Calculated properties

Task: estimate the HSE06 result for Ag3HfTe8Y3 (#166).
Answer: theoretical E_g^dir 1.24 eV, theoretical band-gap energy (incl. SOC) 0.82 eV and theoretical minimum vertical band gap in the presence of SOC 0.95 eV

Q: What does r²SCAN give for La4PdRu (#15)?
A: The average volume per atom is 29.2 Å^3/atom.

Q: What does r2SCAN+rVV10 give for As4S4 (C2/c)?
A: The mean As Bader volume is 22.9 Å3 and the mean S Bader volume is 27.2 Å3.

Q: What does r2SCAN+rVV10 give for C28H22Cd3O20P4 (P-1)?
A: The bulk modulus B_0 is 24 GPa.